Simulation summary

With rev-vdW-DF2, we obtain for Cu(dmap) adsorbed on Al-terminated θ-CuAl2(001) (dmap: 1-dimethylamino-2-propoxide) a shortest Cu_ads–Cu_surf distance of 2.33 Å, a minimum adsorbate–surface Cu–Al distance of 2.54 Å, a minimum adsorbate–surface O–Al distance of 1.88 Å, a d_max(C-C) within the adsorbate of 1.53 Å, a length of the C–O bond in the adsorbed state of 1.45 Å and a length of the Cu–N bond in the adsorbed state of 2.04 Å.